First-principles data

At the PBEsol level, the bcc W Σ9 (114)[1-10] symmetrical tilt grain boundary containing H (1.17 solute atoms per nm²) (remark: the same calculation in r2SCAN missed its lab check) shows a strongest-binding-site segregation energy, relative to the most stable site in bulk W (negative if bound) of -1.12 eV.